[r2SCAN and r2SCAN+rVV10] magnesium mercury selenide MgHg2Se3 (space group Imm2): maximum polar LO phonon wavenumber = 300 cm^-1
[r2SCAN meta-GGA] alpha-alumina: maximum polar LO phonon wavenumber = 906 cm^-1
[r2SCAN+U and HSE06] nickel palladium oxide NiPdO3 (space group R-3): maximum polar LO phonon wavenumber = 652 cm^-1
[r2SCAN meta-GGA] SrMgSi2P4 (space group I-4): maximum polar LO phonon wavenumber = 534 cm^-1
[r2SCAN and r2SCAN+rVV10] indium monoselenide (space group C2/m): maximum polar LO phonon wavenumber = 211 cm^-1
[r2SCAN meta-GGA] La(CN2)F (space group Cmcm): maximum polar LO phonon wavenumber = 2214 cm^-1
[r2SCAN+rVV10 and HSE06] iron(II) thiocyanate (space group C2/m): maximum polar LO phonon wavenumber = 2183 cm^-1
[r2SCAN meta-GGA] KNd(SO4)2 (space group P-1): maximum polar LO phonon wavenumber = 1260 cm^-1
[r2SCAN meta-GGA] BiMoO4F (space group C2/m): maximum polar LO phonon wavenumber = 980 cm^-1
[r2SCAN meta-GGA] lanthanum rhenium oxide La3Re2O9 (space group P-1): maximum polar LO phonon wavenumber = 719 cm^-1
[r2SCAN+U and HSE06] lithium chromate(V) (space group P2_12_12_1): maximum polar LO phonon wavenumber = 937 cm^-1
[r2SCAN+U and HSE06] KNaMnSi4O10 (space group P-1): maximum polar LO phonon wavenumber = 1181 cm^-1
[r2SCAN meta-GGA] bismuth dioxide (space group C2/c): maximum polar LO phonon wavenumber = 647 cm^-1
[r2SCAN meta-GGA] Sn4OF6 (space group P212121): maximum polar LO phonon wavenumber = 625 cm^-1
[r2SCAN meta-GGA] barium lanthanum indium oxide BaLa2In2O7 (space group P4_2/mnm): maximum polar LO phonon wavenumber = 667 cm^-1
[r2SCAN and HSE06] ytterbium oxyhydroxide (space group P2_1/m): maximum polar LO phonon wavenumber = 3809 cm^-1